Simulation summary

We ran r2SCAN on cubic NbNi₆Al (Pm3̄m, no. 221) (face: (1 1 1)) and found that its surface energy of the lowest termination of (111) is 2.21 J/m² and its work function of the lowest termination of (111) is 4.97 eV.